1T-SnSSe, +1.5% biaxial strain in the (0001) plane | PBE+D3(BJ) | strain energy 4.103 meV/atom | avg. in-plane stress (+ = tension) 1.787 GPa
InGa<sub>4</sub>AsSb<sub>4</sub> [R3m, no. 160], +2% biaxial strain in the (0001) plane | PET-OMat-S (machine-learned potential) | strain energy 6.884 meV/atom | avg. in-plane stress (+ = tension) 1.757 GPa
W<sub>2</sub>SSe<sub>3</sub> [P3m1, no. 156], +1.5% uniaxial strain along [1-100], other dimensions held | rVV10 | strain energy 2.317 meV/atom | σ (uniaxial, tension positive) 2.703 GPa
Ba2AgSb [Fm-3m], -1% biaxial strain in the (110) plane | PBE+D3(BJ) | strain energy 1.443 meV/atom | avg. in-plane stress (+ = tension) -0.676 GPa